Task: estimate the r2SCAN result for Ca2Pt6P in C2/m.
Answer: absorption of a small sphere in water (400 to 700 nm) 17 μm²/μm³ and absorption of a small sphere in water (700 to 1350 nm) 3.9 μm²/μm³

Task: estimate the r2SCAN result for B3 Ca1 H3 O7 in P2_1/c, no. 14.
Answer: field gradient Vzz (Ca) -2.60 ×10²¹ V/m², field gradient's asymmetry (Ca) 0.95, quadrupole coupling size (Ca) 2.57 MHz and highest NQR line (Ca) 0.497 MHz

Q: What does r2SCAN+rVV10 give for As4 Ca1 Sr2 U1 in P2/m, no. 10?
A: The states at Fermi level with spin-orbit coupling is 0.26 per eV per atom.

Task: estimate the r2SCAN+U result for Ba1 Cu2 F6 in C2/m, no. 12.
Answer: formation energy -2.64 eV per atom